Computed values

| Crystal | Space group | Method | Result |
|---|---|---|---|
| CaHfWO6 | P-31c, No. 163 | r²SCAN | √⟨u²⟩ per Cartesian component for Ca at 0 K 0.050 angstrom; √⟨u²⟩ per Cartesian component for Hf at 0 K 0.032 angstrom; √⟨u²⟩ per Cartesian component for W at 0 K 0.029 angstrom; √⟨u²⟩ per Cartesian component for O at 0 K 0.055 angstrom |
| Ba2MgReN4 | P21/m, No. 11 | r²SCAN | √⟨u²⟩ per Cartesian component for Ba at 0 K 0.037 angstrom; √⟨u²⟩ per Cartesian component for Mg at 0 K 0.051 angstrom; √⟨u²⟩ per Cartesian component for Re at 0 K 0.028 angstrom; √⟨u²⟩ per Cartesian component for N at 0 K 0.061 angstrom |